Computed values

ZnGaPS (R3m) was studied in PET-OMAD-S (machine-learned potential), where its formation energy equals -0.6 eV atom⁻¹.
Ca2In2I5Cl (Amm2) was studied in DFT-PBEsol, where its formation energy equals -1.4 eV atom⁻¹.
K2CdSnBi2 (P3m1) was studied in DFT-r2SCAN, where its formation energy equals -0.3 eV atom⁻¹.
InGa2BAs4 (Pm) was studied in rMS-RPBEl (remark: doubtful: it includes the strain energy of another functional's geometry), where its formation energy equals -0.1 eV atom⁻¹.
K2C4N4IBr (C2/m) was studied in SCAN+rVV10, where its formation energy equals 0.0 eV atom⁻¹.
the barium ruthenium thallium oxide Ba2RuTlO6 (Fm-3m) was studied in DFT-PBEsol (remark: not the ground state), where its formation energy equals -1.7 eV atom⁻¹.
intermetallic MgTiIrPt (I-4m2) was studied in DFT (LDA) (remark: doubtful: it includes the strain energy of another functional's geometry), where its formation energy equals -0.8 eV atom⁻¹.
Within DFT-PBEsol, intermetallic TiMo5Ir2 (P-4m2) is found to have a formation energy of -0.2 eV atom⁻¹.
Within AM05, the cesium cadmium zinc fluoride Cs2CdZnF6 (Fm-3m) is found to have a formation energy of -2.5 eV atom⁻¹.
intermetallic Cu3Ni (P63/mmc) was studied in DFT (LDA) (remark: doubtful: it includes the strain energy of another functional's geometry), where its formation energy equals 0.0 eV atom⁻¹.
Within AM05, the silver beryllium arsenide AgBeAs (P63/mmc) is found to have a formation energy of 0.1 eV atom⁻¹.
Within DFT (LDA), the indium aluminum phosphide InAl2P3 (Cc) (remark: doubtful: it includes the strain energy of another functional's geometry) is found to have a formation energy of -0.5 eV atom⁻¹.
intermetallic Y3PdHg2 (P-3m1) was studied in DFT-PBEsol, where its formation energy equals -0.7 eV atom⁻¹.
Within DFT-r2SCAN, intermetallic ZrAuGa (F-43m) is found to have a formation energy of -0.7 eV atom⁻¹.
the titanium hafnium tantalum selenide TiHfTaSe6 (P3m1) was studied in optB88-vdW (remark: doubtful: it includes the strain energy of another functional's geometry), where its formation energy equals -1.1 eV atom⁻¹.
intermetallic Cr3ReFe2Al2 (Fmmm) was studied in DFT-HSE06, where its formation energy equals 0.6 eV atom⁻¹.
TiSnS2Te2 (P3m1) was studied in r²SCAN+D3(BJ)+SOC, where its formation energy equals -0.7 eV atom⁻¹.
ordered Cs1.5Li1.5Bi (R-3m) was studied in r²SCAN+D3(BJ)-ATM, where its formation energy equals -0.6 eV atom⁻¹.
Within DFT-PBEsol, intermetallic YAg2Zn2 (I4/mmm) is found to have a formation energy of -0.2 eV atom⁻¹.
Within DFT-r2SCAN, TiSiS4 (I41/amd) is found to have a formation energy of -0.9 eV atom⁻¹.
Mn6ZnGaSn4 (P6/mmm) was studied in MACE-MPA-0 (machine-learned potential), where its formation energy equals 0.0 eV atom⁻¹.
Within DFT-HSE06, TiNbAl2 (Pmn21) is found to have a formation energy of -0.4 eV atom⁻¹.
CuAu-type AgInS2 was studied in MACE-MPA-0+D3(BJ) (machine-learned potential), where its formation energy equals -0.5 eV atom⁻¹.
Within SCAN+rVV10, the lanthanum yttrium hafnium oxide LaY2HfO (P4/mmm) is found to have a formation energy of -1.2 eV atom⁻¹.
Within DFT (LDA), K4ZnSb2 (R-3m) is found to have a formation energy of -0.4 eV atom⁻¹.
Within r²SCAN+D3(BJ), Mg3PbSe4 (I-42m) is found to have a formation energy of -1.2 eV atom⁻¹.
Within SCAN, intermetallic HfTi2 (P-6m2) is found to have a formation energy of 0.1 eV atom⁻¹.
intermetallic Cr2IrAu5 (I4/mmm) was studied in rVV10 (remark: doubtful: it includes the strain energy of another functional's geometry), where its formation energy equals 0.2 eV atom⁻¹.
LaScS3 (Cmcm) was studied in revTPSS (remark: doubtful: it includes the strain energy of another functional's geometry), where its formation energy equals -2.2 eV atom⁻¹.
Within r²SCAN+rVV10, the zirconium titanium telluride Zr2TiTe6 (R-3) is found to have a formation energy of -1.0 eV atom⁻¹.
Within PET-MAD-S 1.6 (machine-learned potential), AuCu2SiS4 (I-42m) is found to have a formation energy of -0.4 eV atom⁻¹.
AlB4As5 (R3m) was studied in DFT-PBEsol, where its formation energy equals 0.0 eV atom⁻¹.